First-principles data

Task: estimate the rVV10 result for monoclinic Br6Ca2Pb (space group C2/m).
Answer: wavenumber of the lowest-lying optical phonon at the Brillouin zone centre (negative if imaginary) 15.30 cm^-1

Q: What does LDA give for PdNi2Ge4 (space group R-3m)?
A: The atomic volume is 15 Å³ per atom.